| Crystal | Space group | Theory | Calculated E$_{gap}$ with SO coupling [eV] |
|---|---|---|---|
| ZnMo$_3$Te$_4$ | P$\bar{1}$ | r²SCANh | 1.27 |